Simulation summary

Compound  Case  Functional  Remark  Harm. freq. [cm-1]
Q³ α-cristobalite SiO2(101) surface (4.9 SiOH nm⁻²)  band of the Si-O stretch of O bonded to Hf and Si (mixed with the Hf-O stretch of O bonded to Hf and Si; one mode per cell) at the reacting site before the step O-HfI3* + H2S → O-HfI2(SH)* + HI (earlier: HfI4 binds at O-H and loses I as HI), simulation cell of 1.6 nm²  rev-vdW-DF2  such values missed their lab check in r2SCAN+rVV10  988